Calculated properties

Crystal  Symmetry  System  Method  Remark  Result
α-cristobalite SiO2(101) with 4.9 single silanols per nm²  -  reaction O-TaCl4* + H2 → O-TaHCl3* + HCl (co-reactant's ligand exchange; following O-H* + TaCl5 → O-TaCl4* + HCl; the grafted Ta is bonded to one O and one OH of the surface), 1.63 nm² cell  r2SCAN+rVV10  this method missed its lab check on barriers  transition-state energy above the adsorbed reactants 1.36 eV; TS energy relative to isolated reactants 1.27 eV; reverse barrier from the adsorbed products 0.10 eV; overall energy barrier including desorption (largest rise from any state to a subsequent one) 1.56 eV
gaseous Hf(NEtMe)4  -  name: tetrakis(ethylmethylamido)hafnium (TEMAH)  binary-encounter-Bethe (BEB) theory on G0W0 levels//ωB97X-D3(BJ)  not checked against measurements  maximum total electron-impact ionization cross section 52.8 Å²; energy of the electron-impact ionisation cross-section maximum 72 eV
substitutional C on the Se sublattice next to an adjacent V_Se in the same Se sublayer of unsupported monolayer 2H-MoSe₂  -  -  r2SCAN+rVV10  such values missed their lab check  ε(2-/-) − Ev 1.88 eV; Ec − ε(2-/-) -0.31 eV; vacuum-aligned ε(-1/-2) -3.70 eV
Ni(CH₂CHCH₂)(CH₂CCH₂) on the Ni-terminated (100) surface of δ-Ni₂Si (axes b < a < c) bearing 8.6 SiCl species per nm²  -  1.05 nm² cell  r2SCAN+rVV10//rev-vdW-DF2  the same calculation in rev-vdW-DF2 missed its lab check on clean surfaces; the surface itself rearranges; the layer rearranges into a lower form than its reference; an adsorbed state may be short-lived  formation energy, ΔE_form, using solid Ni, CH₄ gas and H₂ gas as references 9.06 eV
P diffusion along the coincidence interface of Rh(111) with O-terminated α-quartz SiO₂(0001)  -  matched at 13:4 surface cells, rotated by 13.9°, SiO2 strained by -1.5% and -1.5%  RPBE  the same calculation in r2SCAN missed its lab check; an idealized interface; metastable, as the host can rebuild around the defect  diffusion barrier of the P interstitial or interstitialcy along [1̄01] 1.55 eV; diffusion barrier of the P interstitial or interstitialcy along [12̄1] 1.55 eV
otherwise clean Si(001)-2×1  -  band of the Si-Cl stretch of Cl bonded to Si (one mode per cell) at the reacting site before the step Cl* + H* → HCl(g) (at neighbouring atoms of two dimers in one row (Si-Cl and Sn-H)), 2.4 nm² cell  rev-vdW-DF2  -  average bond length for the stretching mode 2.093 Å
P replacing Si at the coincidence interface between Si-terminated CoSi₂(111) and Si-terminated 3C-SiC(111)  -  one solute atom per 1.10 nm², matched at 9:13 surface cells, rotated by 13.9°, SiC strained by 1.5% and 1.5%  DFT (PBEsol)  the same calculation in r2SCAN missed its lab check; an idealized interface, with no sites tried inside the SiC  solute-induced change in the work of separation per solute atom in the Rice-Wang model, solute on the CoSi₂ side after fracture (negative = embrittling) -0.19 eV
reaction AlH(Me-amd)* → Al(Me-amd)* + H* on Al/Cu-terminated θ-CuAl2(101)  -  Me-amd: N,N'-dimethylacetamidinate  RPBE//rev-vdW-DF2  this method puts whole depositions too far uphill  reaction energy with each species adsorbed separately -0.28 eV
chd(ads) → cyclo[CH₂CHCHCHCHCH](ads) + H(ads) on CH₃-precovered Ru(0001) (5.9 CH₃ per nm²)  -  1.02 nm² cell, chd: 1,3-cyclohexadiene  harmonic transition-state theory on RPBE//rev-vdW-DF2  any barrier to entering the layer is left out; may be too fast, as any rise to the separated fragments isn't counted  log10 of the reactive sticking coefficient at 300 °C, neglecting site blocking by the layer -15.6
rock-salt magnesium monoxide  -  Nb_Mg, charge +2, spin 1/2, about D4h symmetry, nucleus: Mg with 6 O at 2.05 to 2.15 Å, 3.04 Å from the atom with the most spin, mean of 4 alike  PBEsol on HSE06 geometries  the isotropic part lacks core polarization  A_iso(²⁵Mg) -1.73 MHz; b(²⁵Mg) = (A∥ − a)/2 -0.17 MHz
AlH(CH₃)₂(ads) → Al(CH₃)₂(ads) + H(ads) on RuAl(100) (Al termination, Cl precoverage 5.6 nm⁻²)  -  1.07 nm² cell  harmonic transition-state theory on RPBE//rev-vdW-DF2  the barrier may be too high, as the path starts above the reactants' lowest state; the search may have missed a lower arrangement of the layer  200 °C forward rate constant, log10(k/s⁻¹) 5.1; 300 °C forward rate constant, log10(k/s⁻¹) 6.7; 400 °C forward rate constant, log10(k/s⁻¹) 7.7; log10 of the reverse rate constant in s⁻¹ at 300 °C, per site at unit coverages 4.7; log10 of the reactive sticking coefficient at 300 °C, neglecting site blocking by the layer -5.2
Zn-Ge co-doped wurtzite AlN with 8.33% Zn and 8.33% Ge on the cation sites  -  stress-free, one quasi-random Al40Zn4Ge4N48 cell  r2SCAN+rVV10  -  ū (cell-averaged internal parameter) 0.3805
bare Rh(111)  -  N atom (in C2H6N; bonded to 2 C, and to 2 Rh of the surface) of the adsorbed product of the step SiMe3(NMe2) → SiMe3* + NMe2*, coverage 1.01 per nm²  r2SCAN+rVV10  the product may have lower forms  shortest N-C bond distance 1.46 Å; N-C bond length (max) 1.47 Å; length of the shortest bond from nitrogen to surface rhodium 2.08 Å; length of the longest bond from nitrogen to surface rhodium 2.09 Å; height z (z = 0 at the top heavy atom of the adsorbate-free surface) 1.8 Å
loss of one H atom from adsorbed CH₃N(CH₂)CH₂ to the surface, forming CH₃N(CH)CH₂* and H*, on Al-terminated NiAl(100)  -  -  harmonic transition-state theory on r2SCAN+rVV10//rev-vdW-DF2  the same calculation in rev-vdW-DF2 missed its lab check on barriers  200 °C forward rate constant, log10(k/s⁻¹) 1.7; 300 °C forward rate constant, log10(k/s⁻¹) 3.9; 400 °C forward rate constant, log10(k/s⁻¹) 5.4; log10 of the reverse rate constant in s⁻¹ at 300 °C, per site at unit coverages 2.6
am-Ga₂O₃  -  O atom (bonded to 4 Ga; 3.78 Å from the defect) at an O vacancy holding one H (charge -1; as H on metal; the missing O was bonded to 3 Ga; nearest metals Ga at 1.9 Å, Ga at 2.0 Å, Ga at 2.2 Å, Ga at 3.0 Å and Ga at 3.2 Å)  LAK on r2SCAN geometries  such values missed their lab check; a learned potential made the glass; metals trap two of the electrons  oxygen-17 quadrupolar coupling C_Q -2.71 MHz
reaction of aqueous HF plus H₃O⁺ that breaks the Ge–N bond in a GeF₃-NHGe(OH)₃ cluster representing the oxidized surface of germanium nitride  -  3 further explicit waters, etchant at 1 mol/L, its parts already together, associative path  ωB97M-V/SMD//B3LYP-D4  this method missed its lab check; rough, as its top isn't a saddle  Gibbs free energy barrier at 25 °C (largest rise from the reactants or any preceding minimum) 50.9 kJ mol⁻¹; log10 of the Eyring rate constant per bond (s⁻¹) at 25 °C and 1 M preassociated etchant 3.9
free-standing (011) slab of polar orthorhombic (Pca21) ZrO₂ with 12 cation layers  -  polar axis c, bare  r2SCAN+rVV10  not checked against measurements  bulk energy difference ΔE, parent phase minus monoclinic (P21/c) phase 34.8 meV per cation
HF-assisted hydrolysis of the B–F bond of [BF₃-F]⁻ in aqueous solution  -  3 further explicit waters, etchant at 1 mol/L, an alternative to the lowest path found, dissociative path  DLPNO-CCSD(T)/CBS//B3LYP-D4 plus ωB97M-V/SMD solvation  this method missed its lab check; rough, as a constrained structure stands in for a saddle  Gibbs free energy barrier at 25 °C (largest rise from the reactants or any preceding minimum) 152.0 kJ mol⁻¹
gaseous BCl2(dmp)  -  name: dichloro(3-dimethylaminopropyl)borane  G0W0@ωB97X-D3(BJ)//ωB97X-D3(BJ)  not checked against measurements  ionisation energy of occupied level 19, counted from the highest, degenerate levels grouped 21.6 eV; ionisation energy of occupied level 20, counted from the highest, degenerate levels grouped 22.7 eV; ionisation energy of occupied level 21, counted from the highest, degenerate levels grouped 23.8 eV; ionisation energy of occupied level 22, counted from the highest, degenerate levels grouped 23.9 eV; ionisation energy of occupied level 23, counted from the highest, degenerate levels grouped 24.9 eV; ionisation energy of occupied level 24, counted from the highest, degenerate levels grouped 24.9 eV
short-circuited CoSi₂(001)/HfO₂(001)/CoSi₂(001) capacitor with a ferroelectric Pca2_1 film and Si-terminated electrodes  -  8 cation planes thick, fluorite-type CoSi2 strained to fit the film, abrupt single-domain model, polarization counted from cubic fluorite  LDA on r2SCAN+rVV10 geometries  not checked against measurements; the electrode is strained by up to 5.6%  electric field in the film perpendicular to the interfaces (positive in the polarisation direction) 0.1 MV/cm
heavily doped β-Ga₂O₃ (C2/m) in which Lu occupies 1.67% of the Ga positions (N_Lu = 6.3×10²⁰ cm⁻³)  -  periodic array of neutral dopants, site beside 6 O, at the undoped r2SCAN lattice, no spin-orbit coupling  LAK on r2SCAN geometries  not checked against measurements  doped-to-undoped conduction band velocity ratio at the filling level for one electron per dopant, corrected for supercell band folding 0.99; Bloch spectral weight of the unfolded CB where EF would lie if each dopant donated one electron 98 %; fraction of conduction-band weight on lutetium at the level one electron per dopant would fill to 0.4 %; replaced-atom character of the undoped conduction band at the energy corresponding to a filling of one electron per dopant 0.9 %
zinc-blende SiGe  F-43m  Sn on Ge's site next to a vacancy of Si, an ordered alloy, charge +1, spin 1/2, about Cs symmetry, nucleus: Si with 4 Ge at 2.39 to 2.40 Å, 2.4 Å from the atom with the most spin, mean of 2 alike  DD-PBE0 on HSE06 geometries  sensitive to the k-mesh  integrated spin magnetization in the atom's Voronoi volume 0.035 electrons
3C-gallium monophosphide  -  (Hᵢ–O_P) defect complex, charge 0, atom: Ga with 1 O at 1.99 Å and 3 P at 2.34 to 2.40 Å, 2.0 Å from the defect  r2SCAN ΔSCF  such values missed their lab check, which had only other elements; one k-point can split like atoms by about 0.3 eV  Ga 2p binding energy shift with respect to the pristine bulk 0.38 eV; initial-state component of the gallium 2p XPS chemical shift, referenced to the defect-free host 0.17 eV; final-state contribution to the Ga 2p core-level shift relative to the perfect crystal 0.21 eV
gas-phase ion-pair formation e⁻ + Sc(NH2)(OiPr)2 → Sc(NH2)(OiPr)⁺ + OiPr⁻ + e⁻  -  -  ωB97M-V//ωB97X-D3(BJ)  not checked against measurements  thermochemical threshold Eth(0 K) 8.93 eV
surface-hydroxylated anatase TiO₂(001) (4.7 OH_t/nm²)  -  surface Ti atom (bonded to 6 O; 1.4 Å below the adsorbate-free surface's top heavy atom) beside the adsorbed product of the step O-Ti(OEt)3* + H2O → O-Ti(OH)(OEt)2* + EtOH (earlier: Ti(OEt)4 monomer binds at O-H and loses OEt as EtOH), coverage 0.78 per nm²  r2SCAN ΔSCF on r2SCAN+rVV10 geometries  its lab check passed, but had no case like this; the real surface's full reconstruction is left out; its calibration, in a metal, may not carry over; the product may have lower forms; less sure for a transition metal in a compound  Ti 2p3/2 BE (vs. E_vac of the adsorbate-free surface, one-point calibration to experiment) 463.10 eV
amorphous InGaO_x (In/Ga = 2/1)  -  O atom (bonded to 1 In and 2 Ga; 3.98 Å from the defect) at interstitial H (charge +1; as a hydroxyl; nearest metals In at 2.6 Å, Ga at 2.6 Å, In at 2.7 Å, In at 2.8 Å and In at 3.5 Å)  r2SCAN meta-GGA  not checked against measurements; a learned potential made the glass; without the cell's charged background, about 0.2 eV higher per unit of positive charge; with the core hole its sign may differ  initial-state ΔBE(O 1s) vs. the O mean in the defect-free film -0.14 eV; initial-state chemical shift of the O 1s XPS binding energy from the same atom's defect-free value 0.14 eV
B3 aluminum monophosphide  -  Er_Al, in the growth that favours it most, with chemical potentials relative to the elements of -2.17 eV for Er and 0 eV for Al  r2SCAN with HSE06 band edges  the guest's 4f shell is frozen; not checked against measurements  formation energy (charge 0, Fermi level at VBM) 2.17 eV; formation energy (EF = Eg/2) 2.17 eV
atomic Rh adsorbed on Al/Rh-terminated RhAl(110) precovered with 7.9 P per nm²  -  1.01 nm² cell  rev-vdW-DF2  the surface itself rearranges; the layer has a lower arrangement that the search missed; the search may have missed a lower arrangement of the layer  shortest Rh-P distance (adsorbate Rh, surface P) 2.31 Å; shortest Rh-Al distance (adsorbate Rh, surface Al) 2.53 Å
zinc-blende gallium monoarsenide  #216  (O_As–Be_Ga) defect complex, charge 0, C3v symmetry, local vibrational mode: the 3rd highest of 3, shared by the defect's O and Be  r2SCAN meta-GGA  -  fraction of the mode's kinetic energy on a Ga atom 2.02 Å from the defect's O atom (3rd largest fraction among 3 such atoms) 0.02; fraction of the mode's kinetic energy on an As atom 2.21 Å from the defect's Be (3rd largest fraction among 3 such atoms) 0.02; vibration angle of the defect's Be atom from a ⟨111⟩ direction 0 °
amorphous In-Ga-Zn oxide (In:Ga:Zn = 3:1:1)  -  In atom (bonded to 6 O; 3.71 Å from the defect) (the lower in shift of 2 such) at an O vacancy holding one H (charge -1; as H on metal; the missing O was bonded to 2 In, 1 Ga and 1 Zn; nearest metals Zn at 2.0 Å, Ga at 2.1 Å, In at 2.3 Å, In at 2.5 Å and In at 3.2 Å)  r2SCAN meta-GGA  not checked against measurements; a learned potential made the glass; it may ionize in a larger cell; metals trap two of the electrons, and in HSE06 such forms are almost never as stable as charge +1; without the cell's charged background, about 0.2 eV higher per unit of positive charge; with the core hole its sign may differ  initial-state ΔBE(In 1s) vs. the In mean in the defect-free film -0.32 eV; initial-state chemical shift of the In 1s XPS binding energy from the same atom's defect-free value -0.10 eV
4H-SiC  P63mc  C on Si's site next to C on Si's site, 4H polytype, charge +1, spin 1/2, on the quasi-cubic site of Si and the quasi-cubic site of Si, about C1 symmetry, nucleus: Si with 4 C at 1.86 to 1.91 Å, 1.91 Å from the atom with the most spin  PBEsol on HSE06 geometries  -  integrated spin magnetization in the atom's Voronoi volume 0.017 electrons
the reaction SiH3CH3* → SiH2CH3* + H* on Si-terminated tetragonal MoSi2(112) precovered with 12.1 O per nm²  -  1.24 nm² cell  RPBE//rev-vdW-DF2  the layer has a lower arrangement that the search missed; the surface itself rearranges; may include a further rebuilding of the surface  transition-state level on the energy profile, with the gas-phase reactant as zero 1.44 eV